| Crystal | Theory | Result |
|---|---|---|
| Σ3(111) tungsten grain boundary in its second configuration, with the compressed atomic site left vacant | r2SCAN (our DFT code, on a learned potential's structure, mesh ang: 32, spin orbit: True) | segregation energy per defect -4.35 eV |
| a-Ti0.33Si0.67/Si interface model 2 with In_Si in plane 3 (site 4, 4 Si in the first shell) | r²SCAN | change in volume relative to the undoped structure 2.22 Å3; energy change remaining after removal of the dopant 0.00038 eV; magnitude of the residual volume change after removing the dopant 0.039 Å3 |
| N hopping along C(for Si⁴⁺)-O-Si⁴⁺ in amorphous SiO2, model A (across 2: Si-O-Si 123°) | HSE06 (VASP, on a learned potential's structure) | form. energy w.r.t. the atom in c-Si 1.52 eV |
| a Σ19(331) grain boundary in Ir with Si in hole 1 | LDA (VASP, on a learned potential's structure, grain ang: 16, mesh ang: 48, relaxed ang: 10) | segregation energy per defect -1.34 eV; specific grain-boundary energy 0.28 J/m² |
| a-SiO2 model C with Na migrating around site 1 along O-Si(IV)-O (Si-O-Si = 109° and 131°) | HSE06 | form. energy w.r.t. the atom in c-Si -1.37 eV |
| Se for Si in plane 1 (site 2, with 2 Ti and 3 Si as neighbours) at a contact of amorphous Ti0.50Si0.50 on Si, sample 13 | HSE06 (VASP, unrelaxed) | ΔE_seg (bulk reference) -1.63 eV; n-SBH change -0.301 eV |
| Si-doped W Σ3(112) GB (substitution at the compact site) | HSE06 (our DFT code, on a learned potential's structure, mesh ang: 24) | segregation energy per defect -0.38 eV; specific grain-boundary energy 0.48 J/m² |
| CF(OH) insertion into H3C-SiH3 | CCSD(T) at the basis limit | energy barrier of the insertion reaction 105.09 kJ/mol; ΔE_rxn -170.35 kJ/mol; ΔEST of the inserting species 242.77 kJ/mol |